Calculated properties

formula	case	method	remark	result
(101) α-cristobalite SiO2 bearing 4.9 NH2 groups per nm²	etch step (*O)SiF3 + HF(g) + H2O(g) → *OH + H2O(g) + SiF4(g) (HF breaking the last Si-O back bond, with H2O as the proton's relay; once the site has reacted with 2 HF), computational cell spanning 1.63 nm² in the surface plane	HSE06-D3(BJ)//r2SCAN+rVV10 with a CCSD(T) cluster correction	not checked against measurements; a better way to the gas may need less; the surface is metastable, as it has a lower form	energy to remove the two co-adsorbed product molecules to the gas phase 0.81 eV
GaN (0001) face bearing NH3 on one in four first-layer Ga atoms and NH2 on all the others	etch step *Ga + *NH2 + HF(g) + HF(g) → *Ga-F + HF(g) + NH3(g) (HF turning NH2 into NH3, with a second HF as the proton's relay), simulation cell with a 1.05 nm² cross-section parallel to the surface	ωB97M-V//r2SCAN+rVV10	not checked against measurements; includes a rearrangement after desorption; the polar slab has an unscreened field	co-desorption energy of the two gaseous products -0.75 eV